Calculated properties

Task: estimate the r²SCAN result for an electron trapped by its own lattice distortion in Ga8SbAs7 in F-43m (remark: no self-trapped carrier was found).
Answer: self-trapping energy 0.00 eV

Task: estimate the r2SCAN+rVV10 with HSE06 band edges result for As(Se) in barium triselenide in P-421m (Wyckoff position 2c at (0, 0.5, 0.17), growth conditions giving the defect its lowest formation energy).
Answer: ΔE_f(q = +1) with the Fermi energy at the VBM 0.37 eV, ΔE_f(q = 0) with the Fermi energy at the VBM 0.87 eV and ΔE_f(q = -1) with the Fermi energy at the VBM 1.74 eV

Q: What does r²SCAN give for a (100)-oriented surface of titanium rhodium boride Ti2Rh6B in Fm-3m (top layer Ti2Rh2, then Rh4B)?
A: The work function φ is 4.64 eV.

Q: What does r²SCAN give for the (001) surface of CrB-type LaGa in Cmcm (ending in LaGa over LaGa)?
A: The surface energy is 1.01 J m⁻².

Task: estimate the r2SCAN+U result for a (110)-oriented surface of iron titanium tantalum oxide FeTiTaO6 in P42nm (top layer 3 O, then Fe2Ti2Ta2O6).
Answer: vertical relaxation of surface oxygen (negative towards the centre of the slab) 0.02 angstrom

Q: What does HSE06 give for N(O) in wolframite-type scandium tantalate in P2/c (Wyckoff site 4g, x = 0.28, y = 0.39, z = 0.06)?
A: The zero-phonon line (ZPL) for electron capture at q = 0 is 3.65 eV, the relaxation energy E_rel (electron capture, initial charge 0) is 1.25 eV, the average phonon energy for electron capture in charge state 0 is 59 meV, the Huang–Rhys factor (lower bound) for electron capture in the 0 charge state is 21.2, the classical activation energy for non-radiative electron capture by a centre of charge 0 is 1.15 eV and the emission maximum assuming radiative electron capture by a center of charge 0 is 2.40 eV.

Q: What does r²SCAN give for Si on Ga's site next to interstitial H in β-Ga2O3 in C2/m?
A: The binding energy of the complex (energy cost of separating the pair) for (Si(Ga)-H(i))•• from Si(Ga)• + H(i)• is -0.30 eV.

Task: estimate the r2SCAN with HSE06 band edges result for Sr(Ca) in strontium calcium oxide Sr2CaO3 in P-3m1 (optimal growth conditions for forming the defect).
Answer: formation energy for E_F in the middle of the band gap -0.03 eV

Q: What does r²SCAN give for a (100)-oriented surface of lanthanum gold germanide La3Au4Ge4 in Immm (top layer La3Au4Ge4, then La3Au4Ge4)?
A: The vertical relaxation of surface gold (negative towards the centre of the slab) is -0.16 angstrom and the vertical relaxation of surface germanium (negative towards the centre of the slab) is 0.08 angstrom.

Task: estimate the r²SCAN result for the thulium pentaphosphide(010) surface in P21/m (top layer TmP, then P and, on the other side, top layer P, then P and P).
Answer: mean surface energy γ 0.98 J m⁻², offset of occupied surface levels above the VB edge 0.24 eV and average isotropic surface stress (positive = tensile) 1.1 N/m

Q: What does HSE06 give for a random alloy of Zn0.875Mg0.125GeP2 in I-42d?
A: The energy gap to the conduction band edge at the zone-boundary point k = (0.5, 0.5, 0) is 2.08 eV.

Q: What does r2SCAN+rVV10 with HSE06 band edges give for V(Se) in YSbSe3 in P21/m (2e site (0.42, 0.25, 0.34)) (remark: further charges may be stable)?
A: The zero-phonon line (ZPL) for electron capture at q = +1 is 0.80 eV, the relaxation energy E_rel (electron capture, initial charge +1) is 0.43 eV, the average phonon energy for electron capture in charge state +1 is 12 meV, the Huang–Rhys factor (lower bound) for electron capture in the +1 charge state is 36.0, the classical activation energy for non-radiative electron capture by a centre of charge +1 is 0.08 eV and the emission maximum assuming radiative electron capture by a center of charge +1 is 0.38 eV.